Computed values

GeSi3 in R-3 by PBE => lattice parameter a 9.572 Å, lattice constant c 5.836 Å
BiScSb2Se3Te3, substitutional lead impurity at the antimony site (next to 2 Se and 4 Te) in a sheet, sublattice concentration 1/4 by PBE => lattice parameter a 4.153 Å, b 7.313 Å, thickness d from the bottommost to the topmost atom 7.325 Å, average distance from the impurity site to the 6 nearest atoms 3.144 Å, areal strain based on area per atom 0.519 %
SnVSe4 in P2/m by rev-vdW-DF2 => lattice parameter a 5.776 Å, b 3.569 Å, lattice constant c 6.727 Å, lattice parameter β (conventional cell) 92.30 °
PtCs2H6 in Fm-3m, substitutional antimony impurity at the platinum site, sublattice concentration 1/4 by PBEsol => lattice parameter a 8.886 Å, average distance from the impurity site to the 6 nearest atoms 1.919 Å, change in average atomic volume 1.216 %